decomposition of surface-bound MoBr<sub>4</sub> to surface-bound MoBr<sub>3</sub> and Br on Mo(110) with 10.7 coadsorbed NH per nm², 1.12 nm² cell
functional: RPBE//rev-vdW-DF2
energy of the transition state relative to the gas-phase reactant: -0.70 eV

the reaction Ru(C6H6)(tmm)* → Ru(CH2C(CH)CH2)(C6H6)* + H* on Ru(0001) precovered with 7.5 CO per nm², 1.59 nm² cell, tmm: trimethylenemethane
functional: RPBE//rev-vdW-DF2
remark: any barrier to entering the layer is left out
energy of the transition state relative to the gas-phase reactant: 1.46 eV